- Al2RuMg (P4/mmm, tetragonal): DFT (r2SCAN) calculated band gap 0.0 eV
- IrW2Ta (P4/nmm, tetragonal): DFT (r2SCAN) shear modulus 93 GPa, Young's modulus 252 GPa
- Rb3La2AuS4 (P2/m): hybrid DFT (HSE06) calculated least direct gap 1.30 eV, calculated band gap with spin-orbit coupling 1.28 eV
- CuN2O6 (Fdd2, orthorhombic): r2SCAN+U+rVV10 calculated band gap 2.1 eV
- W8Ta (I4/mmm, tetragonal): revTPSS net magnetic moment 0.0 μB per atom
- Hf8Cd8O (Pmm2), no spin: DFT (r2SCAN) formation energy -0.2 eV per atom
- (112)-oriented eta′-Sn5Cu6 surface: DFT (r2SCAN) (remark: on (112), O next to Cu and Sn, H to Cu) energy of H2O's fragments side by side in r2SCAN -0.08 eV
- WSi2P4 (P63/mmc, hexagonal): DFT (r2SCAN) shear modulus 29 GPa, Young's modulus 71 GPa
- Co2Hg2O7 (Fd-3m, cubic): DFT (r2SCAN) formation energy -0.6 eV per atom
- RuTi16Mg15O48 (R3, rhombohedral): DFT (r2SCAN) shear modulus 86 GPa, Young's modulus 223 GPa
- Be2GeSiP4 (I-4, tetragonal): hybrid DFT (HSE06) calculated least direct gap 1.91 eV, density 2.97 g/cm³, energy above competing phases 1 meV/atom
- (001)-oriented NiSr2O4 surface (I4/mmm, tetragonal): DFT (r2SCAN) work function 3.8 eV
- Zn16Mg10CuLiTe27 (R3m, rhombohedral): DFT (r2SCAN) density 4.86 g/cm³, energy above competing phases 40 meV/atom, cohesive energy 2.66 eV/atom
- Lu2SeS2 (Immm, orthorhombic): r2SCAN+rVV10 bulk modulus 59 GPa
- Al2Ga4O9 (C2/m, monoclinic), carriers: electrons: HSE06 with spin-orbit coupling where it matters, over all directions mean electron effective mass 0.33 electron masses
- ZrCr4N5 (P63/mmc, hexagonal): DFT (r2SCAN) shear modulus 185 GPa, Young's modulus 451 GPa